Calculated properties

## Mg2Sc2O in Fd-3m
a learned potential, on a structure that the potential relaxed and DFT didn't results
volume by a learned potential, on a structure that it relaxed and DFT didn't: 20.78 Å³ per atom
formation energy by a learned potential, on a structure that it relaxed and DFT didn't: -1.278 eV per atom
energy above rivals by a learned potential, on a structure that it relaxed and DFT didn't: 70 meV per atom